## zinc-blende gallium(III) phosphide, substitutional Pt on the Ga site, charge +1, spin 1, about Cs symmetry, nucleus: P with 1 Pt at 2.34 Å and 3 Ga at 2.38 to 2.39 Å, 2.34 Å from the atom with the most spin
DFT-HSE06 results
remark: the ground state is unsure; the isotropic part lacks core polarization
³¹P HFC Axx (principal value of smallest magnitude): 60.7 MHz
³¹P hyperfine parameter Ayy (principal value of intermediate magnitude): 76.8 MHz
largest-magnitude eigenvalue of A(³¹P): 192 MHz